Compound & Space group & System & Functional & Volume [A^3/atom] \\
\hline
Ca6S5Se & C2/m, No. 12 & under 6 GPa pressure & r²SCAN & 21.7 \\